## Cs1 H4 Li1 O5 S1 (Cm, #8), (001)-plane biaxial strain: +1.5%
DFT (PBE) results
electron effective mass: 1.05 m_e

## ordered Ru3Ge0.5Sn0.5 (R-3m, #166)
LAK results
magnetic moment: 0.48 μB/atom